Calculated properties

Q: What does r²SCAN+rVV10 give for tetragonal Nb5Al3 (space group I4/mcm, tetragonal)?
A: The net magnetization is 0.0 Bohr magnetons per atom.